Computed values

Crystal; Case; Theory; Remark; Effective U for charge state +1 [eV]; Effective U for charge state 0 [eV]
As_In point defect close to the Al2O3/InAs(001) interface, In-terminated on the InAs side; 6.8 Å into the InAs from interface 1, the upper cation-terminated (001) face of InAs against Al2O3, at a site bonded to 4 As; DFT (r2SCAN); "one site in one model; the same calculation in HSE06 missed its lab check"; 0.07; 0.94